Computed values

formula; case; method; remark; palladium–hydrogen bond length [angstrom]; minimum Pd–Pd bond length [angstrom]; longest Pd–Pd bond length [angstrom]; Pd(surface)-Cl(adsorbate) bond distance [angstrom]
bare Pd(111) slab; "surface Pd atom (bonded to H and 9 Pd, and to Cl of the adsorbate; 0.1 Å above the adsorbate-free surface's top heavy atom) beside reacted HCl (split into Cl (on Pd) and H (on Pd)), coverage 0.95 × 10¹⁴ cm⁻²"; r²SCAN+rVV10; other products may be lower; 1.83; 2.73; 2.89; 2.51